According to transition-state theory on PBEsol with r²SCAN+rVV10's prefactor, a single W adatom on Cu(111) with Si in a quarter of its top layer (remark: not checked against measurements; functionals disagree on its spin; the added element's arrangement is assumed) has a single-path hopping rate in the most favorable direction at 25 °C of 3.8e-07 s⁻¹, a single-path hopping rate in the most favorable direction at 100 °C of 0.0027 s⁻¹, a single-path hopping rate in the most favorable direction at 250 °C of 69 s⁻¹ and a single-path hopping rate in the most favorable direction at 400 °C of 19000 s⁻¹.
At the transition-state theory on PBEsol level, a single C adatom on Ir(110) (remark: the same calculation in r2SCAN+rVV10 missed its lab check on barriers) shows a single-path hopping rate in the most favorable direction at 25 °C of 0.021 s⁻¹, a single-path hopping rate in the most favorable direction at 100 °C of 20 s⁻¹, a single-path hopping rate in the most favorable direction at 250 °C of 48000 s⁻¹ and a single-path hopping rate in the most favorable direction at 400 °C of 3.7e+06 s⁻¹.
At the transition-state theory on PBEsol with r²SCAN+rVV10's prefactor level, a lone Ru adatom on biaxially stretched single-layer WS₂ (1.5% tensile strain) (remark: the same calculation in r2SCAN+rVV10 missed its lab check on barriers) shows a single-path hopping rate in the most favorable direction at 25 °C of 4.7e-09 s⁻¹, a single-path hopping rate in the most favorable direction at 100 °C of 0.00011 s⁻¹, a single-path hopping rate in the most favorable direction at 250 °C of 11 s⁻¹ and a single-path hopping rate in the most favorable direction at 400 °C of 6100 s⁻¹.
According to transition-state theory on PBEsol with r²SCAN+rVV10's prefactor, an isolated Ta adatom on Pt(111) under 3% biaxial compressive strain (remark: not checked against measurements) has a single-path hopping rate in the most favorable direction at 25 °C of 9.8e+10 s⁻¹.